## FeRhSe2 (P-4m2), 2D sheet, 1-layer slab
HSE06+D3(BJ) results
theoretical band gap: 0.0 eV

## Y4Ru3Ni, thin (100)-oriented layer, roughly 7 Å in thickness, a {110} face of the cubic parent, outermost nickel substituted with platinum
HSE06 results
theoretical band gap: 0.0 eV